a-InGaZnO (In:Ga:Zn = 4:2:3), O atom (neighbours In at 2.16 Å (which has 5 O), In at 2.27 Å (5 O), In at 2.29 Å (6 O), In at 2.38 Å (6 O); 2.02 Å from the defect) at an O vacancy (charge +2; the missing O was bonded to 3 In and 1 Ga; nearest metals In at 2.0 Å, In at 2.4 Å, In at 2.7 Å, Ga at 2.9 Å and In at 3.2 Å), broadening width 1 eV, energies corrected to reproduce the experimental peak in ZnO by r²SCAN with half a core hole (remark: not checked against measurements; a learned potential made the glass) → O K-edge σ_abs at peak 1 of 2 1.16 Mb, X-ray absorption cross-section σ at the 2nd of 2 O K-edge peaks 0.79 Mb